{"compound": "diamond cubic elemental silicon", "system": "P_Si defect, site fraction 1/32", "method": "PBE", "energy of substitution [eV]": 0.24}
{"compound": "Ga2AlP2As", "space_group": "P3m1, No. 156", "system": "Si_Al defect, site fraction 1/4", "method": "LAK", "remark": "doubtful: it includes the strain energy of another functional's geometry", "energy of substitution [eV]": 2.21}